Relaxed structures from a DFT study of interstitial Pd in In3AlAs4 (P-43m)

They can include metastable forms and reference structures, such as a clean host or a free molecule. Learned potentials proposed many of the starting structures, and made any amorphous part.

A periodic cell (Al6As24In18Pd, charge +2), relaxed in r2SCAN+rVV10 with forces of up to 0.20 eV/Å left:
49
Lattice="-5.9727 -5.9727 5.9727 -5.9727 5.9727 5.9727 -5.9727 0 -11.9455" pbc="T T T"
As -7.428 1.389 -7.432
In -8.874 -2.816 -6.038
Al -5.998 0.051 -5.954
In -8.986 2.941 -6.025
Al -11.961 -0.004 -5.946
As -10.627 -4.523 -4.636
As -10.492 1.405 -4.55
As -4.573 1.492 -4.556
As -13.342 -1.475 -4.533
As -7.348 -1.399 -4.501
In -11.841 3.047 -3.064
In -8.932 0.02 -2.99
In -3.032 0.01 -3.013
In -11.951 -2.974 -2.9
In -5.886 2.96 -2.816
As -13.352 1.449 -1.509
As -10.481 -1.399 -1.437
As -4.554 -1.409 -1.433
As -7.43 1.434 -1.39
As -10.537 4.575 -1.397
In -8.958 -2.948 0.021
Al -11.865 0.023 0.037
Al -5.975 -0.002 0.013
In -8.951 3.018 0.027
Pd -14.501 0.55 0.572
As -13.297 -1.529 1.348
As -4.553 1.435 1.42
As -7.403 4.562 1.448
As -7.376 -1.441 1.452
As -10.477 1.45 1.458
In -3.013 -0.01 2.946
In -5.987 -3.034 2.985
In -8.904 0.02 2.984
In -11.92 2.973 3.004
In -5.978 2.983 2.98
In -14.754 -0.107 3.149
As -7.446 -4.552 4.521
As -4.595 -1.42 4.519
As -10.467 -1.355 4.579
As -7.383 1.438 4.564
As -13.323 1.466 4.617
In -8.975 2.988 5.942
Al -6.04 5.925 5.895
In -8.96 -2.989 5.977
Al -11.928 0.01 6.027
As -10.486 1.439 7.411
As -7.417 4.528 7.402
In -8.954 -0.022 8.917
As -10.506 -1.432 10.49

A periodic cell (Al6As24In18Pd, charge +2, atomic moments summing to 1.2 μB), relaxed in r2SCAN+rVV10 with forces of up to 0.18 eV/Å left:
49
Lattice="-5.9727 -5.9727 5.9727 -5.9727 5.9727 5.9727 -5.9727 0 -11.9455" pbc="T T T"
As -7.393 1.387 -7.429
As -10.484 4.523 -7.403
In -8.895 -2.859 -5.993
Al -11.949 -0.009 -5.951
In -8.965 2.918 -5.986
Al -5.975 0.035 -5.943
As -10.591 -4.579 -4.566
As -13.338 -1.487 -4.551
As -7.353 -1.413 -4.498
As -10.526 1.405 -4.512
As -4.541 1.453 -4.531
In -8.946 0.011 -2.977
In -3.004 -0.02 -2.991
In -11.87 3.101 -3.048
In -11.934 -2.939 -2.897
In -5.865 2.952 -2.833
As -13.308 1.405 -1.522
As -10.458 -1.425 -1.384
As -4.537 -1.436 -1.42
As -7.397 1.406 -1.401
As -10.508 4.537 -1.358
In -8.921 -2.994 0.049
Al -11.856 0.033 0.045
Al -5.956 -0.026 0.018
In -8.908 2.974 0.033
Pd -14.441 0.482 0.523
As -13.308 -1.554 1.419
As -1.464 -1.436 1.409
As -4.547 1.42 1.437
As -7.364 -1.447 1.462
As -10.456 1.436 1.474
As -7.388 4.541 1.46
In -5.966 -3.032 2.996
In -8.9 -0.007 3.003
In -2.999 -0.012 2.971
In -11.911 2.968 3.001
In -5.962 2.971 2.995
In -14.866 -0.019 3.146
As -7.417 -4.566 4.522
As -4.563 -1.436 4.538
As -10.448 -1.389 4.596
As -13.305 1.443 4.606
As -7.375 1.424 4.564
Al -6.015 5.925 5.918
In -8.946 -3.032 5.984
Al -11.919 -0.022 6.027
In -8.97 2.953 5.953
As -10.49 1.418 7.419
In -8.942 -0.046 8.921

A periodic cell (Al6As24In18Pd, charge +4), relaxed in r2SCAN+rVV10:
49
Lattice="-5.9727 -5.9727 5.9727 -5.9727 5.9727 5.9727 -5.9727 0 -11.9455" pbc="T T T"
As -7.394 -1.42 -10.459
As -7.423 1.444 -7.358
In -9.159 -2.912 -6.07
Al -5.986 0.007 -5.952
In -9.025 3.025 -6.007
As -10.525 -4.578 -4.555
As -7.363 -1.56 -4.58
As -13.363 -1.419 -4.526
As -10.513 1.443 -4.524
As -4.565 1.443 -4.542
In -11.979 -3.027 -2.986
In -8.926 -0.026 -3.045
In -2.97 0.049 -2.996
In -11.938 2.986 -2.951
In -5.813 -2.881 -2.839
As -10.412 -1.527 -1.543
As -7.407 1.441 -1.475
As -13.389 1.403 -1.354
As -10.563 4.516 -1.359
As -4.453 -1.329 -1.344
Al -11.78 -0.13 -0.178
In -8.947 -3.043 -0.018
Al -5.997 0.033 0
In -8.939 2.987 -0.019
Pd -13.263 1.408 1.347
As -7.426 -1.422 1.39
As -13.329 -1.301 1.382
As -10.565 1.403 1.408
As -4.565 1.449 1.431
As -7.417 4.555 1.432
In -6.016 -2.984 2.964
In -11.9 -2.937 3.022
In -8.963 -0.061 3.02
In -3.003 0.03 2.988
In -5.996 2.967 2.984
In -15.042 -0.058 3.09
As -4.643 -1.343 4.483
As -13.301 1.406 4.5
As -7.435 1.444 4.542
As -4.6 4.549 4.53
As -7.382 -4.53 4.566
As -10.493 -1.433 4.585
In -8.949 -3.006 5.993
Al -11.906 -0.037 5.996
Al -6.004 0.042 5.997
In -8.933 2.995 6.01
Al -6.005 5.931 5.968
As -10.521 1.461 7.405
In -9.029 -0.056 8.947

A periodic cell (Al6As24In18Pd, charge +4, atomic moments summing to 1.3 μB), relaxed in r2SCAN+rVV10 with forces of up to 0.13 eV/Å left:
49
Lattice="-5.9727 -5.9727 5.9727 -5.9727 5.9727 5.9727 -5.9727 0 -11.9455" pbc="T T T"
As -7.406 -1.413 -10.507
As -7.424 1.424 -7.373
In -8.979 -3.007 -6.045
Al -5.939 0.032 -6.003
In -9.003 2.985 -5.975
As -7.396 -1.44 -4.553
As -10.536 -4.544 -4.542
As -10.537 1.416 -4.546
As -4.557 1.424 -4.529
In -12.027 -2.998 -2.99
Pd -8.958 -3.034 -2.975
In -8.952 0.041 -2.992
In -2.98 0.004 -2.988
In -11.952 2.991 -3.003
As -10.52 -1.436 -1.416
As -4.532 -1.403 -1.421
As -13.364 1.423 -1.445
As -7.381 1.418 -1.423
As -10.529 4.526 -1.415
Al -11.979 0.032 0.028
Al -5.947 0.006 0.017
In -8.919 2.988 -0.004
In -8.935 -3.009 0.068
As -13.365 -1.45 1.415
As -7.379 -1.409 1.433
As -10.491 1.424 1.4
As -4.54 1.441 1.436
As -7.4 4.571 1.428
In -11.936 -2.982 3.003
In -5.97 -3.005 2.985
In -14.934 -0.067 2.981
In -8.957 0.001 2.981
In -2.988 0.001 2.989
In -11.854 2.977 2.984
In -5.972 2.97 2.981
As -7.415 -4.512 4.543
As -10.509 -1.413 4.533
As -4.564 -1.408 4.541
As -13.354 1.428 4.537
As -7.398 1.439 4.534
Al -6.044 5.938 5.913
In -8.965 -2.995 5.985
Al -11.871 -0.036 6.027
Al -5.996 0.003 5.959
In -8.948 2.975 5.954
As -7.41 -1.407 7.395
As -10.501 1.461 7.399
In -8.964 0.004 8.955
As -10.518 -1.402 10.514

A periodic cell (Al6As24In18Pd), relaxed in r2SCAN+rVV10 with forces of up to 0.17 eV/Å left:
49
Lattice="-5.9727 -5.9727 5.9727 -5.9727 5.9727 5.9727 -5.9727 0 -11.9455" pbc="T T T"
As -7.393 1.43 -7.429
In -9.006 -2.849 -6.044
Al -5.984 0.04 -5.953
In -8.958 2.956 -5.979
As -10.556 -4.548 -4.527
As -7.414 -1.392 -4.547
As -10.53 1.43 -4.542
As -4.547 1.45 -4.523
In -11.921 -2.954 -2.97
In -14.914 0.001 -2.999
In -8.956 0.033 -2.984
In -3.016 -0.029 -2.994
In -11.924 3.074 -3.046
As -4.593 -1.47 -1.475
As -13.317 1.455 -1.538
As -16.456 -1.419 -1.423
As -10.471 -1.434 -1.429
As -7.389 1.421 -1.415
As -10.545 4.502 -1.35
In -8.947 -2.994 0.022
Al -11.896 -0.017 -0.022
Al -5.964 -0.024 -0.006
In -8.922 2.963 0.035
Pd -14.135 0.775 0.76
As -13.335 -1.538 1.444
As -7.398 -1.429 1.437
As -1.454 -1.409 1.375
As -10.484 1.402 1.432
As -4.555 1.434 1.416
As -7.39 4.544 1.445
In -2.975 0.025 2.948
In -12.005 2.925 2.924
In -5.991 -3.011 2.971
In -8.925 0.013 3
In -5.948 3.001 3.002
In -11.887 -2.979 3.078
In -14.952 -0.076 3.118
As -7.418 -4.566 4.514
As -4.595 -1.376 4.476
As -10.469 -1.397 4.583
As -13.367 1.414 4.582
As -7.391 1.453 4.553
In -8.992 2.991 5.947
Al -5.965 -5.955 5.952
In -8.94 -3.012 5.972
Al -11.933 0.006 6.002
Al -5.995 0.008 5.985
As -7.398 -1.45 7.395
As -10.502 1.429 7.409

A periodic cell (Al6As24In18Pd, charge +1, atomic moments summing to 0.6 μB), relaxed in r2SCAN+rVV10 with forces of up to 0.17 eV/Å left:
49
Lattice="-5.9727 -5.9727 5.9727 -5.9727 5.9727 5.9727 -5.9727 0 -11.9455" pbc="T T T"
As -7.416 1.406 -7.429
In -8.909 -2.855 -6.04
Al -5.996 0.045 -5.952
In -8.968 2.953 -6
As -10.607 -4.528 -4.568
As -13.35 -1.462 -4.539
As -7.374 -1.405 -4.52
As -10.503 1.411 -4.549
As -4.552 1.461 -4.543
In -11.856 3.068 -3.065
In -8.946 0.013 -2.986
In -3.013 -0.01 -3.007
In -11.942 -2.953 -2.912
In -5.878 2.961 -2.848
As -13.326 1.463 -1.533
As -16.466 -1.414 -1.433
As -10.488 -1.399 -1.413
As -4.558 -1.425 -1.438
As -7.416 1.428 -1.405
As -10.53 4.563 -1.388
In -8.955 -2.963 0.023
Al -11.911 0.021 0.026
Al -5.972 -0.004 0.008
Al -0.042 -0.006 -0.044
In -8.945 2.998 0.022
Pd -14.462 0.532 0.548
As -13.297 -1.551 1.413
As -7.383 -1.434 1.446
As -1.45 -1.432 1.406
As -10.489 1.437 1.447
As -4.551 1.436 1.423
As -7.396 4.547 1.443
In -5.98 -3.013 2.985
In -8.914 0.02 2.986
In -3 -0.003 2.954
In -11.94 2.971 2.985
In -5.959 2.994 2.995
In -14.821 -0.077 3.115
As -7.436 -4.55 4.514
As -4.581 -1.409 4.517
As -10.465 -1.37 4.581
As -7.387 1.444 4.555
As -13.342 1.456 4.597
In -8.95 -2.996 5.978
Al -11.935 0.01 6.012
Al -5.989 0.001 5.988
In -8.977 2.984 5.95
As -10.5 1.436 7.409
In -8.945 -0.006 8.925

A periodic cell (Al6As24In18Pd, charge +3, atomic moments summing to 0.6 μB), relaxed in r2SCAN+rVV10 with forces of up to 0.16 eV/Å left:
49
Lattice="-5.9727 -5.9727 5.9727 -5.9727 5.9727 5.9727 -5.9727 0 -11.9455" pbc="T T T"
As -7.424 1.387 -7.448
In -8.873 -2.804 -6.019
Al -6.002 0.067 -5.951
In -8.987 2.934 -6.023
As -10.624 -4.576 -4.642
As -13.345 -1.481 -4.552
As -4.566 1.491 -4.558
As -7.342 -1.395 -4.493
As -10.517 1.409 -4.532
In -11.847 3.091 -3.066
In -8.941 0.033 -2.99
In -3.038 0.001 -3.016
In -11.948 -2.955 -2.911
In -5.87 2.964 -2.822
As -13.344 1.416 -1.5
As -10.473 -1.411 -1.424
As -4.554 -1.402 -1.426
As -7.426 1.443 -1.401
As -10.536 4.578 -1.377
In -8.943 -2.953 0.034
Al -5.984 -0.004 0.006
Al -11.822 0.055 0.042
In -8.933 3.024 0.023
Pd -14.499 0.517 0.537
As -13.311 -1.514 1.348
As -1.465 -1.436 1.422
As -4.558 1.43 1.417
As -7.369 -1.438 1.456
As -10.45 1.465 1.471
As -7.397 4.566 1.455
In -5.989 -3.037 2.987
In -8.896 0.011 2.988
In -3.03 -0.012 2.951
In -11.907 2.976 3.006
In -5.986 2.965 2.969
In -14.792 -0.051 3.168
As -7.451 -4.554 4.512
As -4.601 -1.428 4.531
As -4.538 4.521 4.505
As -10.46 -1.351 4.584
As -7.388 1.442 4.565
As -13.304 1.475 4.622
In -8.988 2.977 5.937
Al -6.057 5.902 5.866
In -8.966 -3.005 5.972
Al -11.922 0.001 6.035
Al -5.997 0.007 5.995
As -10.485 1.439 7.418
In -8.954 -0.04 8.912

A periodic cell (Al6As24In18Pd, charge +3, atomic moments summing to 1.9 μB), relaxed in r2SCAN+rVV10 with forces of up to 0.17 eV/Å left:
49
Lattice="-5.9727 -5.9727 5.9727 -5.9727 5.9727 5.9727 -5.9727 0 -11.9455" pbc="T T T"
As -7.388 1.417 -7.433
In -8.953 -2.904 -5.976
Al -11.923 0.012 -5.99
Al -5.99 0.01 -5.959
In -8.953 2.932 -5.978
As -10.529 -4.55 -4.556
As -4.536 1.433 -4.57
As -7.383 -1.427 -4.522
As -10.519 1.417 -4.522
In -11.914 3.056 -3.064
In -8.925 0.018 -2.985
In -3.013 -0.002 -2.979
In -11.971 -2.903 -2.917
In -5.885 2.902 -2.888
As -10.452 -1.422 -1.425
As -4.556 -1.431 -1.435
As -13.36 1.421 -1.408
As -7.414 1.428 -1.4
As -10.548 4.522 -1.393
In -8.935 -2.996 0.007
Pd -14.939 -0.101 0.001
Al -11.85 0.013 0.004
Al -5.972 -0.014 -0.003
Al -0.087 0.011 -0.004
In -8.945 2.997 0.014
As -13.303 -1.434 1.448
As -7.386 -1.436 1.428
As -1.488 -1.429 1.424
As -4.522 1.424 1.395
As -7.413 4.584 1.433
As -10.481 1.447 1.45
In -6.052 2.901 2.878
In -5.983 -2.996 2.982
In -8.92 -0.001 2.972
In -3.013 0.015 2.983
In -11.93 2.974 2.986
In -14.946 -0.015 3.058
As -7.428 -4.528 4.521
As -10.497 -1.387 4.531
As -4.557 -1.428 4.523
As -13.353 1.426 4.544
As -4.613 4.536 4.519
As -7.401 1.438 4.565
In -8.968 -2.974 5.954
Al -11.941 -0.013 5.97
In -8.983 2.978 5.957
As -7.372 -1.442 7.361
As -10.534 1.43 7.397
In -8.941 -0.006 8.883

A periodic cell (Al6As24In18Pd, charge +2), relaxed in r2SCAN+rVV10 with forces of up to 0.12 eV/Å left:
49
Lattice="-5.9727 -5.9727 5.9727 -5.9727 5.9727 5.9727 -5.9727 0 -11.9455" pbc="T T T"
As -7.383 -1.424 -10.478
As -7.504 1.524 -7.428
As -10.487 -1.421 -7.337
In -8.989 -3.043 -5.909
Al -11.935 0.01 -5.929
Al -6.184 0.141 -5.943
In -9.009 3.027 -5.918
Al -11.905 5.955 -5.923
As -13.357 -1.419 -4.519
As -7.466 -1.424 -4.499
As -4.54 1.399 -4.508
As -10.528 1.455 -4.473
As -10.51 -4.599 -4.444
Pd -4.62 -1.269 -4.439
In -11.937 -2.974 -2.968
In -14.915 0.011 -2.988
In -9.018 -0.006 -2.921
In -2.708 0.089 -2.944
In -11.996 2.947 -2.89
In -5.968 2.974 -2.934
As -4.524 -1.382 -1.623
As -10.537 -1.456 -1.369
As -13.408 1.399 -1.363
As -7.419 1.425 -1.426
As -10.62 4.605 -1.224
Al -5.956 -0.002 -0.061
In -8.947 -2.978 0.037
Al -11.975 -0.031 0.035
In -8.893 2.953 0.063
As -7.337 -1.44 1.416
As -4.5 1.382 1.387
As -7.267 4.54 1.429
As -13.389 -1.44 1.498
As -10.503 1.384 1.452
In -5.894 -2.963 2.994
In -8.874 -0.014 2.986
In -3.001 -0.02 3.001
In -12.039 2.834 3.014
In -5.885 2.926 2.982
In -14.935 -0.052 3.111
As -10.465 -1.427 4.52
As -7.345 1.422 4.533
As -7.294 -4.451 4.638
As -13.397 1.381 4.642
In -8.889 3.008 5.902
In -8.952 -2.952 6.007
Al -11.839 0.007 5.969
As -10.455 1.485 7.371
As -10.52 -1.409 10.508

A periodic cell (Al6As24In18Pd, charge +2), relaxed in r2SCAN+rVV10 with forces of up to 0.18 eV/Å left:
49
Lattice="-5.9727 -5.9727 5.9727 -5.9727 5.9727 5.9727 -5.9727 0 -11.9455" pbc="T T T"
As -7.416 -1.392 -10.495
In -8.956 0.033 -8.921
As -10.516 -1.414 -7.396
As -7.428 1.457 -7.351
Al -11.958 -5.945 -5.952
Al -11.921 0.017 -5.963
In -8.962 3.045 -5.968
In -9.038 -2.982 -5.914
Al -6.022 0.031 -5.916
As -10.58 -4.534 -4.482
As -7.413 -1.459 -4.512
As -13.31 -1.435 -4.533
As -10.481 1.429 -4.549
As -4.542 1.431 -4.521
In -11.971 2.953 -3.083
In -8.93 0.027 -2.966
In -2.999 0.025 -2.961
In -11.956 -2.97 -2.898
In -6.003 -2.962 -2.882
As -10.458 -1.426 -1.421
As -4.55 -1.385 -1.397
As -16.447 -1.336 -1.409
As -13.484 1.4 -1.386
As -7.367 1.441 -1.412
As -10.551 4.61 -1.402
Pd -11.431 2.462 -0.373
In -8.962 -3 0.035
Al -11.931 -0.05 -0.045
Al -5.953 0.036 0.049
In -8.791 3.1 -0.022
As -7.36 -1.457 1.421
As -13.304 -1.45 1.449
As -4.519 1.463 1.458
As -7.347 4.596 1.513
As -10.479 1.444 1.605
In -14.89 0.003 2.892
In -11.879 -2.984 3.039
In -5.962 -2.992 3.023
In -5.908 3.005 3.037
In -8.817 -0.073 3.062
As -7.408 -4.535 4.559
As -10.486 -1.399 4.571
As -13.436 1.385 4.572
As -7.37 1.472 4.584
In -8.941 -2.971 5.994
Al -11.934 0.019 5.975
In -8.95 3.035 5.967
As -10.541 1.496 7.358
In -9.003 -0.013 8.794

A periodic cell (Al6As24In18Pd, charge +1, atomic moments summing to 0.6 μB), relaxed in r2SCAN+rVV10 with forces of up to 0.16 eV/Å left:
49
Lattice="-5.9727 -5.9727 5.9727 -5.9727 5.9727 5.9727 -5.9727 0 -11.9455" pbc="T T T"
In -8.909 -0.032 -8.98
As -7.342 1.401 -7.44
Al -11.935 -5.965 -5.975
In -8.97 -3.01 -5.979
Al -11.863 -0.028 -6.006
Al -5.922 -0.011 -5.991
In -8.839 2.941 -5.982
As -7.344 -1.478 -4.596
As -4.508 1.413 -4.557
As -13.341 4.485 -4.574
As -10.496 -4.564 -4.541
As -10.465 1.343 -4.43
In -14.803 -0.002 -3.066
In -11.895 -2.984 -3.004
In -2.963 -0.015 -2.993
In -11.923 2.961 -2.951
In -8.775 -0.08 -2.942
As -10.474 -1.424 -1.456
As -4.535 -1.438 -1.454
As -13.367 1.415 -1.415
As -7.336 1.449 -1.416
As -10.477 4.538 -1.449
In -8.933 -3.021 -0.036
Al -11.913 -0.01 -0.028
Al -5.933 -0.01 -0.011
In -8.947 2.97 -0.026
As -7.347 -1.482 1.384
As -13.332 -1.436 1.412
As -10.496 1.419 1.396
As -4.489 1.398 1.412
As -7.406 4.537 1.397
In -8.98 -0.109 2.865
In -5.931 2.99 2.876
In -11.903 -3 2.962
In -5.956 -3.019 2.989
In -14.902 -0.022 2.962
In -11.914 2.955 2.974
As -7.393 -4.558 4.536
As -4.505 -1.455 4.504
As -10.496 -1.439 4.529
As -13.349 1.404 4.514
As -7.505 1.373 4.483
Pd -5.582 2.547 5.574
In -8.947 -3 5.941
Al -11.928 -0.013 5.953
In -9.002 2.96 5.96
As -7.343 -1.462 7.34
As -10.511 1.383 7.421
As -10.484 -1.364 10.475

A periodic cell (Al6As24In18Pd, charge +1, atomic moments summing to 0.7 μB), relaxed in r2SCAN+rVV10 with forces of up to 0.13 eV/Å left:
49
Lattice="-5.9727 -5.9727 5.9727 -5.9727 5.9727 5.9727 -5.9727 0 -11.9455" pbc="T T T"
In -8.774 0.116 -8.957
As -7.352 1.54 -7.372
In -8.962 -2.95 -6.076
Al -5.989 0.01 -5.979
In -8.998 3.034 -5.978
As -10.511 -4.484 -4.603
As -7.438 -1.41 -4.574
As -10.534 1.419 -4.613
As -13.31 4.56 -4.573
As -4.587 1.42 -4.524
In -6.051 -2.988 -2.977
In -11.925 -2.932 -3.038
In -9.011 0.001 -3.03
In -3.044 -0.015 -2.963
In -11.922 2.967 -3.024
As -13.382 1.443 -1.485
As -7.523 1.514 -1.499
As -10.556 4.581 -1.47
As -10.541 -1.396 -1.436
As -4.653 -1.378 -1.363
In -9.032 -3.005 -0.01
Al -17.882 0.022 -0.034
Al -11.981 0.033 -0.017
Al -6.17 0.114 -0.05
In -9.036 3.037 -0.005
As -13.404 -1.393 1.406
As -7.518 -1.408 1.418
As -10.568 1.468 1.429
As -4.599 1.465 1.411
As -7.457 4.554 1.434
Pd -4.702 -1.189 1.544
In -14.964 0.03 2.948
In -6.105 -3.096 2.979
In -11.986 -2.957 2.952
In -9.046 0.027 2.994
In -6.021 3.008 2.996
As -4.574 -1.378 4.379
As -10.578 -1.425 4.538
As -13.436 1.434 4.543
As -7.469 1.461 4.516
As -7.474 -4.576 4.578
Al -6.001 0.027 5.882
In -8.992 -2.957 5.952
Al -12.012 -0.002 5.957
In -8.976 3 5.994
As -7.396 -1.412 7.339
As -10.553 1.401 7.387
In -8.944 -0.006 8.916
As -10.518 -1.408 10.47

A periodic cell (Al6As24In18Pd), relaxed in r2SCAN+rVV10 with forces of up to 0.13 eV/Å left:
49
Lattice="-5.9727 -5.9727 5.9727 -5.9727 5.9727 5.9727 -5.9727 0 -11.9455" pbc="T T T"
As -7.394 1.416 -7.436
As -10.537 4.496 -7.379
In -8.94 -2.968 -5.981
Al -5.97 0.009 -5.989
In -8.938 2.952 -5.98
As -10.528 -4.528 -4.593
As -13.348 -1.441 -4.56
As -7.392 -1.411 -4.553
As -4.533 1.419 -4.552
As -10.503 1.414 -4.548
As -13.359 4.549 -4.549
In -11.926 -2.991 -2.995
In -8.951 -0.004 -2.983
In -3.007 -0.035 -2.99
In -11.95 2.966 -3.008
In -14.846 -0.108 -2.871
As -7.379 1.423 -1.452
As -4.562 -1.48 -1.41
As -10.501 -1.44 -1.431
As -13.342 1.435 -1.402
As -10.534 4.5 -1.416
In -8.95 -3.012 -0.018
Al -11.909 0.001 0.007
Al -5.982 -0.007 0.001
In -8.909 2.984 -0.01
Pd -6.194 -3.32 0.242
As -13.355 -1.447 1.403
As -10.471 1.432 1.416
As -4.525 1.425 1.406
As -7.389 4.571 1.414
As -7.432 -1.364 1.465
In -15.042 -0.103 2.889
In -11.961 2.955 2.944
In -5.963 2.99 2.933
In -11.927 -2.987 2.974
In -5.94 -3.033 2.976
In -2.992 -0.011 2.969
In -9.011 0.01 3.06
As -13.446 1.349 4.396
As -7.421 -4.555 4.514
As -4.54 -1.444 4.522
As -7.367 1.434 4.514
As -10.554 -1.433 4.578
Al -5.988 -5.963 5.946
In -8.948 -2.985 5.962
Al -5.956 0 5.952
Al -11.956 0.067 5.967
In -8.915 2.956 5.987
As -10.365 1.326 7.452

A periodic cell (Al6As24In18Pd), relaxed in r2SCAN+rVV10 with forces of up to 0.15 eV/Å left:
49
Lattice="-5.9727 -5.9727 5.9727 -5.9727 5.9727 5.9727 -5.9727 0 -11.9455" pbc="T T T"
As -7.422 1.439 -7.408
Al -5.957 0.039 -5.993
In -8.903 3.075 -5.999
In -9.063 -2.812 -5.891
As -10.534 -4.522 -4.563
As -10.502 1.514 -4.616
As -13.354 -1.365 -4.496
As -7.376 -1.366 -4.529
As -4.54 1.459 -4.545
In -11.933 -2.988 -2.966
In -5.971 -2.968 -3.002
In -8.944 0.043 -2.977
In -3.001 0.02 -2.989
In -12.002 3.047 -2.944
Pd -11.643 0.38 -2.565
As -10.449 -1.525 -1.371
As -4.56 -1.403 -1.438
As -7.391 1.474 -1.435
As -10.505 4.58 -1.442
As -13.546 1.527 -1.335
Al -5.963 0.045 -0.014
Al -11.94 0.051 -0.05
In -8.955 3.019 -0.01
In -8.841 -3.025 0.067
As -13.331 -1.376 1.421
As -7.374 -1.372 1.45
As -1.447 -1.399 1.418
As -10.52 1.466 1.401
As -4.542 1.474 1.417
As -7.407 4.576 1.427
In -14.94 0.023 2.946
In -11.932 -2.95 2.981
In -5.979 -2.981 2.988
In -8.99 0.037 2.965
In -3.003 0.034 2.967
In -5.99 3.004 2.976
As -7.422 -4.519 4.542
As -10.502 -1.408 4.542
As -4.6 -1.359 4.512
As -13.359 1.42 4.503
As -7.442 1.465 4.522
Al -5.985 -5.956 5.952
In -8.932 -2.93 5.996
Al -11.944 0.01 5.955
Al -5.992 0.078 5.961
In -8.976 3.02 5.961
As -10.538 1.462 7.376
In -9.002 0.067 8.972
As -10.534 -1.416 10.5

A periodic cell (Al6As24In18Pd, charge +2), relaxed in r2SCAN+rVV10:
49
Lattice="-5.9727 -5.9727 5.9727 -5.9727 5.9727 5.9727 -5.9727 0 -11.9455" pbc="T T T"
As -7.424 1.379 -7.39
In -8.988 -2.981 -5.981
Al -11.88 -0.041 -5.985
Al -5.992 -0.043 -5.986
In -8.994 2.906 -5.974
As -13.336 -1.449 -4.575
As -4.519 1.382 -4.568
As -13.336 4.524 -4.579
As -10.516 -4.543 -4.533
As -7.399 -1.471 -4.534
As -10.5 1.353 -4.498
In -2.875 -0.043 -3.059
In -11.99 -3.055 -2.954
In -6.072 2.838 -3.007
In -11.937 2.963 -3.014
In -8.945 -0.075 -2.927
As -4.459 -1.46 -1.52
As -13.456 1.472 -1.499
As -16.447 -1.446 -1.438
As -7.396 1.349 -1.398
As -10.536 4.486 -1.412
As -10.584 -1.411 -1.288
Al -5.834 -0.022 -0.072
In -8.843 -3.074 -0.007
Al -17.886 -0.019 -0.018
Al -12.144 0.075 -0.027
In -8.928 2.949 -0.033
As -4.458 1.45 1.338
As -7.32 4.505 1.333
As -13.459 -1.46 1.421
As -7.232 -1.464 1.361
As -10.505 1.355 1.399
Pd -10.528 -1.317 1.454
In -5.853 -3.069 2.917
In -2.945 -0.021 2.927
In -5.873 2.995 2.914
In -14.998 -0.042 2.997
In -8.642 0.061 2.964
In -11.924 2.947 2.98
As -10.453 -1.418 4.298
As -7.313 -4.584 4.461
As -4.521 -1.439 4.481
As -13.363 1.376 4.472
As -7.257 1.495 4.563
In -8.852 -3.014 5.844
Al -11.893 -0.031 5.845
In -8.918 2.986 5.937
As -10.448 1.357 7.292
In -8.952 -0.05 8.908

A periodic cell (Al6As24In18Pd, charge +1, atomic moments summing to 0.6 μB), relaxed in r2SCAN+rVV10 with forces of up to 0.12 eV/Å left:
49
Lattice="-5.9727 -5.9727 5.9727 -5.9727 5.9727 5.9727 -5.9727 0 -11.9455" pbc="T T T"
As -7.407 1.378 -7.464
In -8.991 -3.011 -5.999
Al -6.012 -0.038 -5.992
In -9.028 2.831 -6.049
As -10.566 -4.543 -4.575
As -7.457 -1.436 -4.57
As -4.551 1.385 -4.596
As -10.584 1.387 -4.542
In -11.991 -2.988 -3.029
In -6.008 -2.954 -3.013
In -9.021 -0.04 -3.012
In -3.028 -0.028 -3.005
In -5.968 2.873 -3.01
In -11.984 2.969 -2.996
As -10.552 -1.47 -1.457
As -7.434 1.373 -1.474
As -4.556 -1.448 -1.439
As -13.409 1.404 -1.448
As -10.552 4.498 -1.424
In -8.852 3.032 -0.073
In -8.981 -3.016 -0.041
Al -11.963 -0.037 -0.049
Al -5.981 -0.016 -0.03
As -10.528 1.541 1.338
As -13.542 -1.471 1.365
As -7.41 -1.456 1.376
As -4.573 1.421 1.399
As -7.395 4.562 1.434
Pd -11.555 -0.419 2.501
In -3.023 -0.034 2.945
In -5.978 -2.983 2.951
In -15.032 -0.007 2.971
In -8.884 -0.039 2.98
In -5.975 2.986 2.961
As -7.384 -4.592 4.476
As -4.569 -1.444 4.524
As -13.392 1.4 4.491
As -7.407 1.437 4.519
As -4.549 4.511 4.542
As -10.532 -1.473 4.605
Al -6.007 -0.026 5.944
In -8.884 -3.093 5.967
Al -11.961 0.016 5.974
In -8.971 2.969 5.955
Al -5.991 5.94 5.958
As -7.448 -1.426 7.375
As -10.522 1.43 7.388
As -7.424 4.521 7.382
In -9.004 -0.02 8.95

A periodic cell (Al6As24In18Pd, charge +1, atomic moments summing to 0.6 μB), relaxed in r2SCAN+rVV10:
49
Lattice="-5.9727 -5.9727 5.9727 -5.9727 5.9727 5.9727 -5.9727 0 -11.9455" pbc="T T T"
As -7.37 -1.405 -10.487
In -8.907 0.017 -8.921
As -10.501 -1.388 -7.391
As -7.381 1.505 -7.394
Al -11.934 -5.948 -5.953
In -8.964 -2.965 -5.988
Al -5.954 0.092 -5.975
In -8.963 3.035 -5.989
As -7.369 -1.397 -4.583
As -10.548 1.485 -4.589
As -10.491 -4.513 -4.539
As -4.516 1.443 -4.502
In -9.052 -0.067 -3.151
In -12.001 -2.96 -3.091
In -11.926 3.001 -2.956
In -6.019 -2.873 -2.905
In -2.952 0.045 -2.931
As -10.583 -1.498 -1.367
As -4.499 -1.394 -1.389
As -13.381 1.457 -1.43
As -7.26 1.485 -1.371
As -10.539 4.618 -1.422
Pd -9.415 0.655 -0.644
In -8.933 -2.984 0.047
Al -11.995 0.032 0.018
Al -5.902 0.013 0.078
In -9.031 3.179 0.132
As -13.414 -1.391 1.447
As -7.393 -1.399 1.461
As -10.569 1.453 1.544
As -4.493 1.45 1.489
As -7.349 4.603 1.48
In -11.919 -2.911 2.933
In -5.955 -2.954 3.007
In -14.927 0.049 3.017
In -8.947 0.011 3.035
In -5.945 2.997 3.009
As -7.408 1.473 4.545
As -7.375 -4.498 4.579
As -10.519 -1.421 4.566
As -13.366 1.46 4.563
Al -5.981 0.041 5.944
In -8.962 -2.972 5.989
Al -11.92 0.041 5.975
In -8.93 3.011 6.013
As -7.429 -1.356 7.375
As -10.513 1.469 7.411
In -8.974 0.042 8.965
As -10.518 -1.387 10.516
